Calculated properties

According to HSE06@PBE, a MgBe$_{3}$O$_{4}$(010) slab (Cm, monoclinic) (4.3 Å slab) has a computed band-gap energy of 5.25 eV.
At the r²SCAN level, a ScAuGe(11-20) slab (P6$_{3}$mc, hexagonal) (8.7 Å slab) shows an ionization energy of 4.17 eV.
According to GGA-PBE, a cadmium atom occupying an indium lattice site (Cd$_{\mathrm{In}}$) in ScIn$_{2}$AlN$_{4}$ (P-42m, tetragonal) (x_Cd = 12.5%) has a lattice constant a of 4.858 angstrom, a unit cell dimension c of 4.813 angstrom, an average bond length at the dopant site (4 nearest neighbors) of 2.248 angstrom and a per-atom volume change ΔV/V$_{0}$ of 0.265 %.
According to PBE+SOC, a NbW$_{2}$(010) slab (Fmmm, orthorhombic) (11.4 Å slab) has a density of states N(E) averaged over approximately E$_{F}$ ± 0.2 eV of 0.785 states/eV per atom.
According to GGA-PBEsol, NbW$_{4}$ (R-3m, rhombohedral) has a density of states N(E) averaged over approximately E$_{F}$ ± 0.4 eV of 0.417 states/eV per atom.
At the LDA level, a VNiF(11-20) slab (R3m, rhombohedral) (3.9 Å slab) shows a density of states N(E) averaged over approximately E$_{F}$ ± 0.2 eV of 1.331 states/eV per atom.
According to r²SCAN, F substituting for O in CsAuO (I4/mmm) (8.33% F) has a net spin magnetisation per cell of 1 Bohr magnetons and a maximum local spin moment of 0.156 Bohr magnetons.
According to LDA, an ordered In$_{0.5}$Ga$_{0.5}$N(11-20) slab (P3m1, trigonal) (5.0 Å slab) has an electron affinity χ of 5.06 eV.
At the BLYP level, a (10-10) film of NaHg2 (about 14 Å thick, with Ag for the outermost Hg) shows an E$_{vac}$ − E$_{F}$ of 3.51 eV.
At the GGA-PBEsol level, Co$_{2}$CuAu$_{3}$In$_{6}$ (P2/m, monoclinic) (remark: doubtful) shows a magnetic moment per atom of 0.12 μB per atom.
At the r2SCAN+D3(BJ) level, a neutral F interstitial in cubic SrF2 (Fm-3m) (24-atom cell) shows a computed widest band gap in the vicinity of the Fermi level of 7.517 eV and a computed occupied-unoccupied gap of 0.000 eV.
According to PET-OMAD-S (machine-learned potential), the (001) surface of β-tin Si (I41/amd) (12.4 Å film) has a specific surface energy of 1.15 J m⁻². When Si (Fd-3m) is measured, the surface energy is 1.24 J/m².